Rh at the Σ13 (510)[001] symmetric tilt grain boundary in bcc Mo (one solute atom per 0.76 nm²) was studied in RPBE (remark: the same calculation in r2SCAN missed its lab check), where its solute binding energy at the most stable site relative to a substitutional site in bulk Mo, negative if bound equals -0.92 eV.